HSE06-D3(BJ)//r2SCAN+rVV10 predicts that the reaction O-H* + O-Zr(NMe2)3* → (O)2Zr(NMe2)2* + HNMe2 (later ligand exchange; following O-H* + Zr(NMe2)4 → O-Zr(NMe2)3* + HNMe2; the grafted Zr is bonded to one O and one OH of the surface) on amorphous InGaZnO4 with 6.9 OH/nm² (1.16 nm² surface cell) (remark: r2SCAN+rVV10 missed its lab check on barriers; a lower path may exist; may be largely strain; one patch of a glass that a learned potential made; other bonds change too; the saddle may be that of another motion) has an E_rev‡, largest minimum-to-saddle rise of 0.79 eV.

HSE06-D3(BJ)//r2SCAN+rVV10 predicts that the reaction O-H* + Ti(C5Me5)(OMe)3 → O-Ti(C5Me5)(OMe)2* + MeOH (first ligand exchange) on hydroxylated α-Al2O3(0001) surface with 15.3 nm⁻² of bridging OH (1.37 nm² supercell) (remark: r2SCAN+rVV10 missed its lab check on barriers; other bonds change too) has an activation barrier for the reverse reaction, starting from the adsorbed products of 1.06 eV.

RPBE gives a Si dangling bond (backed by three Si, a model of the Pb1 centre) near the interface of SiO2 layer on Si(001) (0.6 Å into the Si from interface 2, total charge 0, reaction: Si-H + H2S → Si-SH + H2) (remark: one path at one site in one model; not checked against measurements) a reverse energy barrier of 1.74 eV.

HISS predicts that a Ge dangling bond (backed by two O and one Ge) near the interface of GeO2 on Ge(001) (model 2) (1.1 Å into the amorphous GeO2 from interface 1, total charge 0, reaction: Ge-H → bare Ge + H on a nearby anion) (remark: one path at one site in one model; an end point may not be fully relaxed; the products have a lower arrangement; not checked against measurements) has a reverse energy barrier of 0.17 eV and a ΔE_rxn of 1.19 eV.

RPBE//r2SCAN+rVV10 predicts that the etch step (*Si)2(*SiH)Si(NH2) + HBr(g) → (*Si)2(*SiH)SiBr + NH3(g) (HBr replacing NH2) on Si(100)-(2×1) surface with one NH2 and one H per dimer (all NH2 on the same side of the dimer row) (1.18 nm² surface cell) (remark: r2SCAN+rVV10 missed its lab check on barriers; a higher saddle may lie on the way; a lower path may exist; the saddle covers only a later part of the step; the saddle covers only part of the step) has an Ea,rev (from adsorbed products) of 0.48 eV.

HSE06-D3(BJ)//r2SCAN+rVV10 predicts that the etch step (*O)3Si(CH3) + HF(g) + HF(g) → (*O)2SiF(CH3) + *OH + HF(g) (HF breaking the Si-O back bond, with a second HF as the proton's relay) on α-cristobalite SiO2(101) with 4.9 Si-CH3 per nm² (1.63 nm² cell) (remark: r2SCAN+rVV10 missed its lab check on barriers; a higher saddle may lie on the way; the saddle covers only a later part of the step; the saddle covers only part of the step) has an Ea,rev (from adsorbed products) of 0.10 eV.

HSE06-D3(BJ)//r2SCAN+rVV10 predicts that the ligand transfer O* + SiF4 → O-SiF3* + F*, which hands F to a top Zn atom (originally bonded to 3 O) on clean wurtzite ZnO(10-10) surface (1.34 nm² surface cell) (remark: not checked against measurements; a higher saddle may lie on the way; the saddle covers only a later part of the step; the saddle covers only part of the step) has a reverse activation barrier, Ea,rev of 0.01 eV.

r2SCAN+rVV10 predicts that the etch step *PH2 + *PH → *P + PH3(g) (PH3 forming from PH2 and a neighbouring PH; once the site has reacted with 3 HCl) on bare (110)-oriented GaP substrate (1.25 nm² surface cell) (remark: not checked against measurements; the initial surface may have a lower form; the product's form varies between like surfaces) has an Ea,rev (from adsorbed products) of 0.61 eV.

rev-vdW-DF2//r2SCAN+rVV10 gives the etch step *Hf + *OH + HF(g) → *Hf-F + H2O(g) (HF turning OH into H2O) on aminated monoclinic HfO2(001), with 3.8 bridging NH2 and 3.8 bridging OH per nm² (1.06 nm² cell) (remark: not checked against measurements; other bonds change too; the path doesn't form the gaseous product; the surface is metastable, as it has a lower form) a reverse activation barrier relative to the adsorbed products of 0.25 eV.

HSE06-D3(BJ)//r2SCAN+rVV10 gives the etch step (*N)2(*NH)Hf(NH2) + HF(g) → (*N)2(*NH)HfF + NH3(g) (HF replacing NH2; Hf in place of the reacting Si atom; the site also has a dative bond to *NH) on β-Si3N4(0001) slab capped with 6.0 NH2/nm² and 6.0 NH/nm² (1.50 nm² surface cell) (remark: r2SCAN+rVV10 missed its lab check on barriers; a higher saddle may lie on the way; the saddle covers only a later part of the step; the saddle covers only part of the step; the saddle may be that of another motion) an Ea,rev (from adsorbed products) of 0.24 eV.

rev-vdW-DF2//r2SCAN+rVV10 predicts that the etch step (*Ge)2SiCl2 + Cl(g) → (*Ge)SiCl3 + *Ge• (Cl• breaking the Si-Ge back bond, from the Si side; once the site has reacted with 1 Cl2) on Si0.5Ge0.5(100)(2×1) with one Cl per dimer atom (bonded neighbors of one Si in the initial state: Cl (2.03 Å), Cl (2.09 Å), Ge (2.37 Å), Ge (2.43 Å), lateral cell area 1.22 nm²) (remark: r2SCAN+rVV10 missed its lab check on barriers; a higher saddle may lie on the way; includes the strain of a crowded layer; one random arrangement of the alloy; semilocal DFT tends to lower or remove radicals' barriers; the path was followed in a higher electronic state; the saddle covers only a later part of the step; the saddle covers only part of the step; the saddle may be that of another motion) has a reverse activation barrier, Ea,rev of 2.07 eV.

HSE06-D3(BJ)//r2SCAN+rVV10 predicts that the etch step *GaF + F2(g) → *GaF-F + F (on 1 As), where F is shared with Ga (F2 splitting its F-F bond; once the site has reacted with 1 F2) on bare GaAs(110) (1.35 nm² cell) (remark: not checked against measurements; a barrierless path may exist; a higher saddle may lie on the way; a lower path may exist; the molecule first splits at other atoms; the saddle covers only a later part of the step; the saddle covers only part of the step) has a reverse activation barrier of 0.01 eV.

rev-vdW-DF2//r2SCAN+rVV10 gives the etch step (*Ge)(*GeH)2GeH + Br(g) → (*Ge)(*GeH)2Ge• + HBr(g) (Br• taking H) on (110) surface of germanium with every outermost atom terminated by a single hydrogen atom (1.36 nm² surface cell) (remark: r2SCAN+rVV10 missed its lab check on barriers; a barrierless path may exist; a higher saddle may lie on the way; a lower path may exist; other bonds change too; semilocal DFT tends to lower or remove radicals' barriers; the etchant has already bound at the start; the saddle covers only part of the step; the saddle may be that of another motion) an Ea,rev (from adsorbed products) of 0.27 eV.

r2SCAN+rVV10 predicts that the etch step (*C)SiF3 + HF(g) + H2O(g) → *CH + H2O(g) + SiF4(g) (HF breaking the last Si-C back bond, with H2O as the proton's relay; once the site has reacted with 2 HF) on H-terminated 4H-SiC(0001) (one H per surface Si atom) (0.98 nm² surface cell) (remark: this method missed its lab check on barriers; a barrierless path may exist; a higher saddle may lie on the way; a lower path may exist; may include the relief of strain in an etched pit; on the hexagonally stacked one of this polytype's two terraces; the saddle covers only a later part of the step; the saddle covers only part of the step) has an Ea,rev (from adsorbed products) of 4.29 eV.

RPBE//r2SCAN+rVV10 predicts that the reaction GaCl3(g) → GaCl2* + Cl* (dissociative adsorption; GaCl2 goes to the Al atom and Cl to the N atom) at two bonded surface atoms (bare Al and bare N) on clean AlN(11-20) surface (1.07 nm² supercell) (remark: r2SCAN+rVV10 missed its lab check on barriers; other bonds change too) has an activation energy of the backward reaction of 0.49 eV.

r2SCAN+rVV10 gives a regular Hf-O bond near the interface of HfO2 on GaAs(110) (1.8 Å into the amorphous HfO2 from interface 1, the upper (110) face of GaAs against HfO2, total charge 0, reaction: Hf-O + H2 → Hf-H + H-O) (remark: one path at one site in one model; the products have a lower arrangement; not checked against measurements) a reverse energy barrier of 0.28 eV.

r2SCAN+rVV10 predicts that the etch step *InCl + HCl(g) → *InCl-Cl + H (on 1 As) (HCl splitting its H-Cl bond; once the site has reacted with 1 HCl) on bare (110)-oriented In0.5Ga0.5As substrate (1.46 nm² surface cell) (remark: not checked against measurements; a higher saddle may lie on the way; other bonds change too; the alloy is an ordered stand-in; the product isn't quite the equation's; the saddle covers only a later part of the step; the saddle covers only part of the step) has a reverse activation barrier of 0.62 eV.

r2SCAN+rVV10 gives the etch step *OH + *OH → *O + H2O(g) (H2O forming from OH and a neighbouring OH; once the site has reacted with 2 HBr) on clean m-ZrO2(001) (1.07 nm² surface cell) (remark: not checked against measurements; a higher saddle may lie on the way; the initial surface may have a lower form; the product is barely a minimum; the saddle covers only a later part of the step; the saddle covers only part of the step; the surface is metastable, as it has a lower form) a reverse activation barrier relative to the adsorbed products of 0.00 eV.

rev-vdW-DF2//r2SCAN+rVV10 gives the reaction O-Hf(NMe2)3* + H2O → O-Hf(NMe2)2(OH)* + HNMe2 (co-reactant's ligand exchange; following O-H* + Hf(NMe2)4 → O-Hf(NMe2)3* + HNMe2; the grafted Hf is bonded to one O and two OH of the surface) on hydroxylated (0001) surface of hexagonal La2O3 with 10.0 OH groups per nm² (1.20 nm² surface cell) (remark: r2SCAN+rVV10 missed its lab check on barriers; a higher saddle may lie on the way; the saddle covers only a later part of the step; the saddle covers only part of the step) an Ea,rev (from adsorbed products) of -0.01 eV.

hybrid DFT (HSE06) gives a Si dangling bond (backed by three Si) near the interface of HfO2 on Si(001) (0.6 Å into the Si from interface 1, the upper (001) face of Si against HfO2, total charge 0, reaction: Si-F + H2O → Si-OH + HF) (remark: one path at one site in one model; the bonds that change differ from those named; an end point may not be fully relaxed; more than one step, with one saddle converged; the path dips below its end; not checked against measurements) a reverse energy barrier of 0.42 eV.

RPBE//r2SCAN+rVV10 gives the etch step *TiF2 + *O + HF(g) + H2O(g) → *TiF2-F + *O-H + H2O(g), where F is shared with Ti (HF splitting its H-F bond over TiF2 and O, with H2O as the proton's relay) on fluorinated anatase TiO2(101), with 5.2 terminal F and 5.2 bridging F per nm² (1.16 nm² surface cell) (remark: not checked against measurements; a higher saddle may lie on the way; the product is barely a minimum; the saddle covers only a later part of the step; the saddle covers only part of the step) a reverse activation barrier relative to the adsorbed products of 0.16 eV.

r2SCAN+rVV10 gives the etch step PF3(g) → F (on 3 Sr and 1 Ti) + PF2 (on 1 O and 2 Sr), with the surface's Ti-O, Sr-O and Sr-O parted (PF3 breaking its P-F bond) on tetragonal SrTiO3(001) (clean, SrO-terminated) (1.21 nm² surface cell) (remark: not checked against measurements; the path starts from an adduct; the saddle covers only a later part of the step; the saddle covers only part of the step; the saddle may be that of another motion) a reverse activation barrier, Ea,rev of 0.34 eV.

hybrid DFT (HSE06) gives V_N near the Al2O3/Al0.25Ga0.75N(0001) interface (6.1 Å into the Al0.25Ga0.75N from interface 2, the N face, (000-1), of Al0.25Ga0.75N against Al2O3, total charge +1, reaction: the N vacancy + H2 → 2 H on its cations) (remark: one path at one site in one model; the H2 is bound to the site; more than one step, with one saddle converged; not checked against measurements) a reverse energy barrier of 1.83 eV.

hybrid DFT (HSE06) gives a silicon dangling bond back-bonded to three O atoms near the interface of nitrided SiO2 on Si0.75Ge0.25(110) strained to the Si lattice (6.1 Å into the amorphous SiO2 from interface 1, total charge 0, reaction: Si• + H2O → Si-OH + H) (remark: one path at one site in one model; the bonds that change differ from those named; only one step of a longer route, starting from an intermediate; the products have a lower arrangement; not checked against measurements) a reverse energy barrier of 0.88 eV.

DFT (r2SCAN) predicts that a regular O atom near the interface of SiO2 on 4H-SiC(1-100) (2.0 Å into the amorphous SiO2 from interface 1, total charge +1, reaction: among the atoms of H in a bond of the channel, a step that breaks C-H and forms O-H) (remark: one path at one site in one model; a more direct path may be much lower; the products have a lower arrangement; not checked against measurements) has a reverse energy barrier of 1.42 eV.

DFT (r2SCAN) predicts that a regular Si–O bond near the a-SiO2/β-Ga2O3(-201) interface (1.7 Å into the amorphous SiO2 from interface 1, total charge 0, reaction: Si-O + H2 → Si-H + H-O) (remark: one path at one site in one model; the bonds that change differ from those named; an end point may not be fully relaxed; more than one step, with one saddle converged; not checked against measurements) has a reverse energy barrier of 1.57 eV.

r2SCAN+rVV10 predicts that near-interfacial V_O in an amorphous Hf0.5Zr0.5O2/SiO2 bilayer, both layers amorphous (1.2 Å into the amorphous Hf0.5Zr0.5O2 from interface 1, total charge 0, reaction: the O vacancy + H2 → 2 H on its cations) (remark: one path at one site in one model; the H2 is bound to the site; not checked against measurements) has a reverse energy barrier of 1.87 eV.

rev-vdW-DF2//r2SCAN+rVV10 predicts that the reaction Hf(NMe2)4 → Hf(NMe2)3* + NMe2* (dissociative adsorption) on bare Pt(111) (1.07 nm² cell) (remark: r2SCAN+rVV10 missed its lab check on barriers; a higher saddle may lie on the way; crowded by its periodic images; its electronic state is in doubt; the saddle covers only a later part of the step; the saddle covers only part of the step) has a barrier for the reverse reaction of 0.06 eV.

rev-vdW-DF2//r2SCAN+rVV10 gives the reaction O-Hf(C5H5)(NMe2)2* + H2O → O-Hf(C5H5)(NMe2)(OH)* + HNMe2 (co-reactant's ligand exchange; following O-H* + HfCp(NMe2)3 → O-Hf(C5H5)(NMe2)2* + HNMe2; the grafted Hf is bonded to one O of the surface) on amorphous Ta2O5 with 4.7 OH/nm² (1.27 nm² surface cell) (remark: r2SCAN+rVV10 missed its lab check on barriers; a higher saddle may lie on the way; a lower path may exist; one patch of a glass that a learned potential made; other bonds change too; the barrier may be largely the molecule's release from another site; the starting surface has a lower form) an Ea,rev (from adsorbed products) of 0.85 eV.

RPBE gives a Si dangling bond (backed by three Si, a model of the Pb1 centre) near the interface of Si4O5N2 layer on Si(001) (1.0 Å into the Si from interface 2, total charge 0, reaction: Si-F → bare Si + F in a nearby bond) (remark: one path at one site in one model; the bonds that change differ from those named; may include a change elsewhere in the stack; the end is hardly a minimum; the products have a lower arrangement; not checked against measurements) a reverse energy barrier of 0.00 eV and a ΔE_rxn of 2.20 eV.

HISS gives near-interface trivalent silicon (two Si back bonds, one O back bond), Al2O3 on Si(001) (0.6 Å into the Si from interface 1, the upper (001) face of Si against Al2O3, total charge +1, reaction: Si-H → bare Si + H in a nearby bond) (remark: one path at one site in one model; the same calculation in HSE06 missed its lab check) a reverse energy barrier of 0.84 eV.

r2SCAN+rVV10 predicts that a Ga DB backed by three N atoms near the interface of SiO2 with the polar faces of Al0.25Ga0.75N (0.6 Å into the Al0.25Ga0.75N from interface 1, the metal face, (0001), of Al0.25Ga0.75N against SiO2, total charge 0, reaction: among the atoms of Ga-H + H′2, a step that breaks Ga-H and H-H and forms Ga-O and H-H) (remark: one path at one site in one model; a more direct path may be much lower; the H2 is bound to the site; the products have a lower arrangement; not checked against measurements) has a reverse energy barrier of 0.07 eV.